Q: What does r2SCAN+SOC give for Ti substituting for Ir in MoIr3 (P63/mmc) (1 in 18)?
A: The near-Fermi-level density of states (DOS, window half-width ≈ 0.4 eV) is 0.671 states/eV per atom.

Task: estimate the mBEEF result for BaAg2BiP (P4/nmm).
Answer: near-Fermi-level density of states (DOS, window half-width ≈ 0.4 eV) 0.236 states/eV per atom

Q: What does PBEsol give for an Al-for-Sn substitution in MoSn2 (I4/mcm) (1 of 16 replaced)?
A: The near-Fermi-level density of states (DOS, window half-width ≈ 0.4 eV) is 0.522 states/eV per atom.

Q: What does LDA give for a Sb-for-Sn substitution (site 2 of 5) in Sn5Ge7 (Cm) (1 of 10 replaced)?
A: The near-Fermi-level density of states (DOS, window half-width ≈ 0.4 eV) is 0.203 states/eV per atom.

Task: estimate the LDA result for La3Cu2Al3 (P21/m).
Answer: near-Fermi-level density of states (DOS, window half-width ≈ 0.4 eV) 0.769 states/eV per atom

Task: estimate the BLYP result for a neutral vacancy on the O sublattice (site 3 of 3) in Ba2Cu3O5 (Cmmm) (50-atom supercell).
Answer: near-Fermi-level density of states (DOS, window half-width ≈ 0.4 eV) 0.284 states/eV per atom

Task: estimate the MS-PBEl result for a neutral Ge vacancy in NbWGeSi3 (P4mm) (24-atom cell).
Answer: near-Fermi-level density of states (DOS, window half-width ≈ 0.4 eV) 0.424 states/eV per atom

Task: estimate the PBEsol result for Sn5Te6 (C2/m).
Answer: near-Fermi-level density of states (DOS, window half-width ≈ 0.4 eV) 0.488 states/eV per atom

Task: estimate the r2SCAN+rVV10 result for Co2HfSi2 (I4/mmm).
Answer: near-Fermi-level density of states (DOS, window half-width ≈ 0.4 eV) 0.467 states/eV per atom

Q: What does SCAN+rVV10 give for a neutral vacancy on the Mo sublattice in Ta2MoN3 (P-62m) (36-atom supercell)?
A: The near-Fermi-level density of states (DOS, window half-width ≈ 0.4 eV) is 0.266 states/eV per atom.

Q: What does PBEsol give for Ge substituting for Al (6-fold site) in Ti6Al7 (R-3m) (1 in 28)?
A: The near-Fermi-level density of states (DOS, window half-width ≈ 0.4 eV) is 0.648 states/eV per atom.

Task: estimate the HSE06 result for TiV7 (R-3m).
Answer: near-Fermi-level density of states (DOS, window half-width ≈ 0.4 eV) 1.294 states/eV per atom

Task: estimate the AM05 result for neutral antisite Ca on the La sublattice in BaCaLa (P4/nmm) (24-atom supercell).
Answer: near-Fermi-level density of states (DOS, window half-width ≈ 0.4 eV) 1.384 states/eV per atom

Q: What does rVV10 give for r-TiAl2?
A: The near-Fermi-level density of states (DOS, window half-width ≈ 0.4 eV) is 0.466 states/eV per atom.

Q: What does HSE06 give for a Cd-for-Ag substitution (10-fold site) in LaAg9Zn3 (P-1) (1 of 18 replaced)?
A: The near-Fermi-level density of states (DOS, window half-width ≈ 0.4 eV) is 0.347 states/eV per atom.

Task: estimate the HSE06 result for a W-for-Nb substitution (5-fold site) in gamma-Nb4N3 (1 of 20 replaced).
Answer: near-Fermi-level density of states (DOS, window half-width ≈ 0.4 eV) 0.304 states/eV per atom

Q: What does LDA give for ZrTi6N7 (I4/mmm)?
A: The near-Fermi-level density of states (DOS, window half-width ≈ 0.4 eV) is 0.426 states/eV per atom.

Task: estimate the r²SCAN result for a Ta-for-Zr substitution (8-fold site) in Zr4MnRh3 (P4/mmm) (1 of 16 replaced).
Answer: near-Fermi-level density of states (DOS, window half-width ≈ 0.4 eV) 0.739 states/eV per atom

Task: estimate the LDA result for a neutral Mg vacancy (site 5 of 5) in Mg15Si (P-6m2) (48-atom cell).
Answer: near-Fermi-level density of states (DOS, window half-width ≈ 0.4 eV) 0.363 states/eV per atom

Task: estimate the HSE06 result for Ni7Li3Cu2 (Pmm2).
Answer: near-Fermi-level density of states (DOS, window half-width ≈ 0.4 eV) 0.289 states/eV per atom, degree of spin polarisation around E_F -22.49 % and largest local magnetic moment (spin contribution) 0.837 μ_B

Task: estimate the PBEsol result for a Sb-for-Si substitution in Ba2Ga3Si (P-6m2) (1 of 4 replaced).
Answer: near-Fermi-level density of states (DOS, window half-width ≈ 0.4 eV) 0.533 states/eV per atom

Q: What does r2SCAN+rVV10 give for a P-for-As substitution (site 1 of 2) in Sc8GeAs5 (I-4) (1 of 10 replaced)?
A: The near-Fermi-level density of states (DOS, window half-width ≈ 0.4 eV) is 0.843 states/eV per atom.

Q: What does optB88-vdW give for an I-for-S substitution in HfSnS2Te2 (P-3m1) (1 of 8 replaced)?
A: The near-Fermi-level density of states (DOS, window half-width ≈ 0.4 eV) is 0.313 states/eV per atom.

Task: estimate the r2SCAN+D3(BJ) result for a Sb-for-Te substitution (site 2 of 2) in zirconium ditelluride (ZrTe2) (P6_3mc) (1 of 16 replaced) (remark: doubtful: the average over energy may be far from the value at the Fermi level itself, and can even change the other way).
Answer: near-Fermi-level density of states (DOS, window half-width ≈ 0.4 eV) 0.270 states/eV per atom